First-principles data

Task: estimate the r²SCAN result for VCuIn (space group No. 129).
Answer: average DOS within approximately ±0.4 eV of the Fermi level 0.507 states/eV per atom

Q: What does v2-sregTM give for NiPtAuZn (space group P4/mmm) (2 + 2 superlattice)?
A: The average DOS within approximately ±0.4 eV of the Fermi level is 0.672 states/eV per atom, the spin polarization near the Fermi level is -30.14 % and the maximum local spin moment is 0.753 μ_B.